r2SCAN meta-GGA gives NbAl$_{3}$(001) [#139] (D022 structure, 17.1 Å slab, relaxed in the 1×1 cell, cut between atomic planes 2.14 Å apart, with Al outermost on one side and Nb and Al on the other, on the side cut with Nb and Al outermost, for the Al atom 2.32 Å below the outermost atom) (remark: may depend on the slab's thickness) an outward displacement from the bulk site of 0.03 Å, a lateral displacement from the bulk site of 0.00 Å, a Bader charge of 0.20 e and a shortest Al-Al distance of 2.71 Å.

ωB97M-V/SMD//B3LYP-D4 predicts that the fourth transition state in the aqueous cleavage of the Si-Si bond of SiH2(OH)-SiF3 (a cluster model of silicon) by F⁻ (3 further explicit waters, etchant at 1 mol/L, associative path; at this point: Si-O forms and H transfer) has an intrinsic atomic orbital charge on the central Si of 1.40 e and an intrinsic atomic orbital charge on the leaving Si of 1.37 e.

PBEsol on HSE06 geometries gives the F$_\text{C}$–V$_\text{C}$ pair in 4H-SiC (4H polytype, charge 0, spin 1/2, on the quasi-cubic site of C and the quasi-cubic site of C, about C1 symmetry, nucleus: Si with 4 C at 1.85 to 1.90 Å, 2.9 Å from the atom with the most spin) a net spin on the atom (in its Voronoi cell) of 0.027 electrons.

RPBE on r2SCAN+rVV10 geometries predicts that Sr on free-standing divacancy graphene (remark: the same calculation in r2SCAN+rVV10 missed its lab check) has a binding energy (at its deepest site, against the free atom, positive if bound) of 2.25 eV, an energy relative to the free atom (at the transition state for passing through) of 2.52 eV, an energy relative to an adatom on the pristine sheet (at its deepest site) of -1.89 eV and an energy relative to an adatom on the pristine sheet (at the transition state for passing through) of 2.89 eV.

r2SCAN meta-GGA gives an O atom (bonded to 3 In and 1 Ga; 3.35 Å from the defect) at an O vacancy holding one H (charge +1; as H on metal; the missing O was bonded to 3 In and 1 Zn; nearest metals Zn at 1.8 Å, In at 2.1 Å, In at 2.4 Å, In at 2.5 Å and Ga at 3.6 Å) in InGaZnO$_{4}$ (amorphous) (remark: not checked against measurements; a learned potential made the glass; without the cell's charged background, about 0.2 eV higher per unit of positive charge; with the core hole its sign may differ) an initial-state O 1s binding-energy shift (relative to its element's mean in the defect-free film) of 0.30 eV and an initial-state O 1s binding-energy shift (relative to the same atom without the defect) of 0.05 eV.

PBEsol ΔSCF on r2SCAN+rVV10 geometries predicts that a C atom (in C2H6N; bonded to 3 H and N; C-N 1.46 Å) of the adsorbed product of the step Ti(NMe2)4 → Ti(NMe2)3* + NMe2* on Ru(0001)-p(2×2)-O (θ = 1/4, hcp sites) (surface coverage 0.99 nm⁻²) (remark: not checked against measurements; the product may have lower forms) has a core-level C 1s binding-energy shift (relative to C bonded to 3 H and N in gaseous Ti(NMe2)4, after adding the adsorbate-free surface's work function) of -0.11 eV.

HSE06 + Boltzmann transport with a constant mean free path predicts that SrHg [#221] (cell and coordinates from the r²SCAN meta-GGA) (remark: not checked against measurements) has a transverse orbital magnetoresistance Δρ/ρ (averaged over three axes, with field times mean free path at 100 T nm) of 1.3 %, a transverse orbital magnetoresistance Δρ/ρ (averaged over three axes, with field times mean free path at 1000 T nm) of 32 %, a longitudinal orbital magnetoresistance Δρ/ρ (averaged over three axes, with field times mean free path at 100 T nm) of 0.38 % and a longitudinal orbital magnetoresistance Δρ/ρ (averaged over three axes, with field times mean free path at 1000 T nm) of 8.0 %.

r2SCAN-D4/SMD//B3LYP-D4 gives the aqueous cleavage of the Si-Si bond of Si(OH)3-SiH3 (a cluster model of silicon) by F⁻ (2 further explicit waters, etchant at 1 mol/L, associative path) (remark: this method missed its lab check; the change with temperature is unreliable; B3LYP-D4 and ωB97M-V disagree, so the saddle may be misplaced) a log10 of the Eyring rate per bond in s⁻¹ (80 °C, 1 mol/L of etchant) of 6.3.

r2SCAN meta-GGA predicts that wz-GaN with a cation-site Yb concentration of 16.7% (cell and ions relaxed to zero stress, single Ga$_{40}$Yb$_{8}$N$_{48}$ SQS cell) (remark: not checked against measurements) has an electromechanical coupling kt² of 4.8 %.

harmonic transition-state theory on RPBE//rev-vdW-DF2 predicts that scission of surface-bound SiF(CH$_{3}$)$_{2}$ into surface-bound SiFCH$_{3}$ and CH$_{3}$ on Mo(110) has a log10 of the forward rate constant in s⁻¹ (200 °C) of 6.7, a log10 of the forward rate constant in s⁻¹ (300 °C) of 7.8, a log10 of the forward rate constant in s⁻¹ (400 °C) of 8.5 and a log10 of the backward rate constant in s⁻¹ (300 °C, per site at unit coverages) of 6.2.

ωB97M-V//ωB97X-D3(BJ) predicts that the gas-phase dissociation AlMe⁺ → Al⁺ + CH3 (remark: not checked against measurements) has a dissociation energy at 0 K of 1.04 eV.

r2SCAN+rVV10 predicts that one CH4 molecule in amorphous SiO2 (at one cell's bottleneck, in a ring of 8 Si and 8 O atoms, centred 2.02 Å from the nearest atom of the undisturbed glass, closest contact H to O 2.14 Å) (remark: a learned potential made the glass) has a length of the hop over the barrier of 5.8 Å, a largest net move of an atom of the glass in the hop over the barrier of 0.5 Å, a barrier of that single hop from its shallower side (at coarser settings) of 1.12 eV and a barrier of that single hop from its deeper side (at coarser settings) of 1.71 eV.

DD-PBE0 on HSE06 geometries gives the N$_\text{O}$–H$_\text{i}$ pair in Si$_{2}$N$_{2}$O [#36] (charge -1, spin 1/2, about Cs symmetry, nucleus: O with 2 Si at 1.62 Å, 3.44 Å from the atom with the most spin) (remark: this charge is never the stable one) an isotropic ¹⁷O hyperfine coupling a of -28.2 MHz, an axial ¹⁷O hyperfine coupling b (A∥ = a + 2b) of -4.03 MHz, a quadrupole coupling eQVzz/h of ¹⁷O of -5.39 MHz and a net spin on the atom (in its Voronoi cell) of 0.070 electrons.

CCSD(T)//ωB97X-D3(BJ) predicts that the reaction AlH(CH$_{3}$)$_{2}$(g) + SiHCl$_{3}$(g) → AlH(SiCl$_{3}$)(CH$_{3}$)(g) + CH$_{4}$(g) (remark: not checked against measurements) has a reaction enthalpy at 298 K of -9.2 kJ/mol.

r2SCAN+rVV10 predicts that a Cl atom (in C3H7Cl2Si; bonded to Si) of reacted Si(nPr)Cl3 (split into C3H7Cl2Si (on Cu) and Cl (on Cu)) on Cu(111) (clean surface) (surface coverage 1.14 nm⁻²) (remark: other products may be lower) has a bond length Cl-Si of 2.13 Å and a height above the adsorbate-free surface's top heavy atom of 2.8 Å.

scalar-relativistic CCSD(T) predicts that the V–Kr pair (neutral atoms, isolated) (head-on impact, CM-frame energies, lowest electronic state obtained) (remark: not checked against measurements) has a distance of closest approach (at 1000 eV) of 0.559 Å.